DFT results

Calculations on Al on the Si site (Al_{Si}) in Ag4Si (space group Cc, #9) (1-in-6 replacement) with PBEsol yield a substitution energy E_sub of 0.04 eV.
With r²SCAN, we obtain for Li substituting for Mg in Mg2Pd3Sn3 (space group P63/mcm) (1 in 8) a density of states N(E) averaged over approximately EF ± 0.4 eV of 0.325 states/eV per atom.
With r²SCAN, we obtain for the (100) surface of K3F2Br (space group Immm) (8.5 Å film) a VBM depth below vacuum of 5.35 eV.
With optPBE-vdW, we obtain for Ag substituting for Pt (4-fold site) in Y2Pt3PdGe4 (space group C222) (1 in 9) (remark: doubtful: it includes the strain energy of another functional's geometry) a substitution energy E_sub of 1.27 eV.
Calculations on Mg2Fe3Sn (space group R-3m, #166) with v2-sregTM yield a density of states N(E) averaged over approximately EF ± 0.4 eV of 0.799 states/eV per atom, a spin polarization ratio near the Fermi energy of -46.58 % and a largest atomic spin magnetic moment of 2.181 μ_B.
With r²SCAN+rVV10, we obtain for Lu6PS4 (space group Cmcm, #63) a formation enthalpy of -1.90 eV per atom.
Calculations on the (001) surface plane of SrCa2Te3 (space group Immm, #71) (6.8 Å thick layer) with PET-OMat-S+D3(BJ) (machine-learned potential) yield a surface energy per unit area of 0.89 J m-2.
Calculations on S substituting for O (site 7 of 7) in La2Zr2GeO9 (space group C2/m) (1 in 18) with DSH+SOC yield a calculated max. energy gap near EF of 6.078 eV and a calculated energy separation between the highest filled and lowest empty states of 6.078 eV.
Calculations on Ge on the Ir site (Ge_{Ir}) in CuAu-type NbIr (1-in-16 replacement) with r²SCAN yield a unit cell dimension a of 2.849 Å, a unit-cell parameter c of 3.905 Å, a mean distance between the dopant and its 12 nearest neighbours of 2.856 Å and a relative change in mean atomic volume of 0.069 %.
Calculations on the (001) surface plane of CdAs2 (cadmium diarsenide) (space group P41212, #92) (5.1 Å thick layer) with HISS yield a calculated bandgap of 2.02 eV. Experimentally, bulk CdAs2 (I4122) has a band gap of 1.0 eV (approximate value, crystalline).
Calculations on a nanosheet of Sb2SeTe2 (space group P2/m, #10) (1 layer thick) with rVV10 yield a VBM depth below vacuum of 5.38 eV.
With r²SCAN, we obtain for Ti2SiWC4 (space group Cm) a density of states N(E) averaged over approximately EF ± 0.4 eV of 0.279 states/eV per atom.